Simulation summary

At the r2SCAN+rVV10 level, a free-standing (0001) film of 6 cation layers cut from wurtzite (P63mc) AlN (2×2 cell, with 3 × (NH2⁻ added on the positive face and H⁺ added on the negative face) per 33 Å² cell) (remark: not checked against measurements) shows a mean d(M–N_3c) at the P⁻ surface of 1.81 Å, an average Bader charge of 3-fold cation-coordinated nitrogen at the negatively polarized surface of -2.36 e, a mean distance from NH to its 3 neighboring cations at the surface with negative polarization charge of 1.90 Å and an average Bader charge of NH coordinated to 3 cations on the negatively polarized surface of -1.63 e.